Computed values

Crystal & System & Method & Remark & Bond dissociation energy at 0 K [eV] \\
\hline
vapor-phase elimination of atomic F from MoHF5 to give MoHF4 & - & ωB97M-V//ωB97X-D3(BJ) & not checked against measurements & 3.27 \\
gas-phase dissociation Sn(vinyl) → Sn + C2H3 & - & r2SCAN-D4//ωB97X-D3(BJ) & not checked against measurements; an atom's spin-orbit lowering may be too small & 2.50 \\
the gas-phase dissociation AlH2(OMe) → AlH(OMe) + H & - & PBE0-D3(BJ)//ωB97X-D3(BJ) & not checked against measurements & 3.37 \\
vapor-phase As(SH)3 splitting into neutral As(SH)2 and SH fragments & - & PBE0-D3(BJ)//ωB97X-D3(BJ) & not checked against measurements & 2.45 \\
the gas-phase dissociation IrO(OH) → IrO + OH & - & r2SCAN-D4//ωB97X-D3(BJ) & not checked against measurements; a ground state's spin is unsure & 4.65 \\
vapor-phase MnH(CO)5 splitting into neutral MnH(CO)4 and CO fragments & - & B2GP-PLYP-D3(BJ)//ωB97X-D3(BJ) & not checked against measurements & 2.29 \\
gas-phase dissociation Al(acac)2 → Al(acac) + acac & acac: acetylacetonato & B2GP-PLYP-D3(BJ)//ωB97X-D3(BJ) & not checked against measurements & 4.80 \\
gas-phase dissociation YMe → Y + CH3 & - & PBE0-D3(BJ)//ωB97X-D3(BJ) & not checked against measurements; an atom's spin-orbit lowering may be too small & 2.76 \\
gas-phase dissociation AlMe(OH) → AlMe + OH & - & CCSD(T)//ωB97X-D3(BJ) & not checked against measurements & 3.95 \\
gas-phase dissociation 1,2,4,5-C6H2F4 → C6H2F3 (SMILES Fc1[c]cc(F)c(F)c1) + F & parent molecule: 1,2,4,5-tetrafluorobenzene & PBE0-D3(BJ)//ωB97X-D3(BJ) & not checked against measurements & 5.26 \\
gas-phase dissociation LaH(OMe)2 → La(OMe)2 + H & - & PBE0-D3(BJ)//ωB97X-D3(BJ) & not checked against measurements & 2.64 \\
vapor-phase elimination of atomic Cl from TaCl3(NH2) to give TaCl2(NH2) & - & PBE0-D3(BJ)//ωB97X-D3(BJ) & not checked against measurements; a ground state's spin is unsure & 4.51 \\
vapor-phase elimination of atomic Cl from GeOCl2 to give GeOCl & - & CCSD(T)//ωB97X-D3(BJ) & not checked against measurements & 3.38 \\
gas-phase dissociation ZrCl(OEt) → ZrCl + OEt & - & PBE0-D3(BJ)//ωB97X-D3(BJ) & not checked against measurements; a ground state's spin is unsure; a structure keeps a stray imaginary mode & 5.01 \\
gas-phase dissociation PhNHMe → C7H8N (SMILES C[N]c1ccccc1) + H & parent molecule: N-methylaniline & CCSD(T)//ωB97X-D3(BJ) & not checked against measurements & 3.77 \\
gas-phase dissociation SnH3(vinyl) → SnH2(vinyl) + H & - & r2SCAN-D4//ωB97X-D3(BJ) & not checked against measurements & 3.05 \\
vapor-phase elimination of atomic F from PdF3 to give PdF2 & - & CCSD(T)//ωB97X-D3(BJ) & not checked against measurements; a ground state's spin is unsure & 1.88 \\
gas-phase dissociation GeCl2(NCMe) → GeCl2 + MeCN & NCMe: acetonitrile & r2SCAN-D4//ωB97X-D3(BJ) & not checked against measurements & 0.49 \\
gas-phase dissociation Nb(NtBu)(NEt2) → Nb(NtBu) + NEt2 & - & ωB97M-V//ωB97X-D3(BJ) & not checked against measurements; a ground state's spin is unsure & 3.31 \\
gas-phase dissociation WOCl4(NCMe) → WOCl3(NCMe) + Cl & NCMe: acetonitrile & B2GP-PLYP-D3(BJ)//ωB97X-D3(BJ) & not checked against measurements & 2.66 \\
gas-phase dissociation SiMe3(OH) → SiMe2(OH) + CH3 & - & B2GP-PLYP-D3(BJ)//ωB97X-D3(BJ) & not checked against measurements & 3.88 \\
gas-phase dissociation Rh(C5Me5)(cod) → Rh(C5Me5) + cod & cod: 1,5-cyclooctadiene & B2GP-PLYP-D3(BJ)//ωB97X-D3(BJ) & not checked against measurements & 4.47 \\
vapor-phase Co(CO)2(NO)(PH3) splitting into neutral Co(CO)(NO)(PH3) and CO fragments & - & B2GP-PLYP-D3(BJ)//ωB97X-D3(BJ) & not checked against measurements & 1.63 \\
gas-phase dissociation GeCl2(OtBu) → GeCl2 + OtBu & - & PBE0-D3(BJ)//ωB97X-D3(BJ) & not checked against measurements & 1.73 \\
vapor-phase elimination of atomic O from RuO2H to give Ru(O)H & - & r2SCAN-D4//ωB97X-D3(BJ) & not checked against measurements & 5.41 \\
the gas-phase dissociation SnH2(OMe)2 → SnH(OMe)2 + H & - & B2GP-PLYP-D3(BJ)//ωB97X-D3(BJ) & not checked against measurements & 2.99 \\
gas-phase dissociation Ga(NHMe)3 → Ga(NHMe)2 + NHMe & - & ωB97M-V//ωB97X-D3(BJ) & not checked against measurements & 3.49 \\
vapor-phase elimination of atomic F from MoF3 to give MoF2 & - & ωB97M-V//ωB97X-D3(BJ) & not checked against measurements & 5.45 \\
vapor-phase elimination of atomic F from TaHF3 to give TaHF2 & - & r2SCAN-D4//ωB97X-D3(BJ) & not checked against measurements; a ground state's spin is unsure & 6.10 \\
vapor-phase elimination of atomic H from MgHCl to give MgCl & - & r2SCAN-D4//ωB97X-D3(BJ) & not checked against measurements & 2.81 \\
gas-phase dissociation Rh(EtCp)(C2H4) → Rh(EtCp) + C2H4 & - & B2GP-PLYP-D3(BJ)//ωB97X-D3(BJ) & not checked against measurements & 2.27 \\
gas-phase dissociation InMe3(py) → InMe3 + pyridine & py: pyridine & ωB97M-V//ωB97X-D3(BJ) & not checked against measurements & 0.73 \\